Calculations on Sr2SO5 (C2/m) with PBEsol yield a heat of formation of -2.41 eV per atom.

Calculations on Fe11MoY (Imm2) with PBE yield a heat of formation of -0.02 eV per atom.

Calculations on Pt4GeSi (Pmc21) with LDA (remark: doubtful: it includes the strain energy of another functional's geometry) yield a heat of formation of -0.50 eV per atom.

Calculations on TiZr6HfN8 (P2/m) with r2SCAN yield a heat of formation of -1.97 eV per atom.

Calculations on NbReSe2Te2 (P3m1) with vdW-DF-cx (remark: doubtful: it includes the strain energy of another functional's geometry) yield a heat of formation of -0.25 eV per atom.

With LDA, we obtain for SnTiS2Se2 (Pm) (remark: doubtful: it includes the strain energy of another functional's geometry) a heat of formation of -0.86 eV per atom.

With rev-vdW-DF2, we obtain for TiSSe (P3m1) a heat of formation of -1.29 eV per atom.

Calculations on HgCd4Mg3Te8 (Pm) with MACE-MPA-0 (machine-learned potential) yield a heat of formation of -0.60 eV per atom.

Calculations on TiSnPb2O6 (P4mm) with PBE yield a heat of formation of -1.85 eV per atom.

Calculations on Pb2SSe (P4/nmm) with rVV10 yield a heat of formation of -0.63 eV per atom.

Calculations on ordered Ga0.5Al0.5As (P3m1) (P3m1-type order, 33% pairs of dissimilar atoms) with MACE-MPA-0 (machine-learned potential) yield a heat of formation of -0.42 eV per atom.

Calculations on ScBN2 (R3m) with LDA (remark: doubtful: it includes the strain energy of another functional's geometry) yield a heat of formation of -1.01 eV per atom.

With PBE, we obtain for ordered Sc0.5Al0.5N (Pmmn) a heat of formation of -1.48 eV per atom.

With PW91, we obtain for CuNaCl2 (P4/mmm) a heat of formation of -1.02 eV per atom.

Calculations on AuAlTeSe (P4/nmm) with PBE (remark: doubtful: it includes the strain energy of another functional's geometry) yield a heat of formation of -0.15 eV per atom.

With PET-MAD-S 1.6 (machine-learned potential), we obtain for AlSnS2F (P4/mmm) a heat of formation of -1.48 eV per atom.